Computed values

monoclinic ZrO2, Sc_Zr–Hf_Zr complex, charge -1, atom: Sc with 7 O at 2.07 to 2.33 Å, part of the defect by PBEsol ΔSCF on r²SCAN geometries (remark: such values missed their lab check, which had only other elements) => Sc 2p BE shift referenced to the scandium-on-zirconium defect with charge -1 -0.01 eV
cubic Sc2O3, Vac_O–Al_Sc complex, charge +2, on the Sc site with 6 O at 2.08 to 2.16 Å, atom: Sc with 5 O at 1.97 to 2.10 Å, 2.3 Å from the defect by HSE06 ΔSCF on r²SCAN geometries (remark: such values missed their lab check, which had only other elements) => Sc 2p core-level shift relative to the same site in the perfect crystal 0.44 eV, Sc 2p XPS chemical shift vs. the mean of all scandium sites in the defect-free crystal 0.53 eV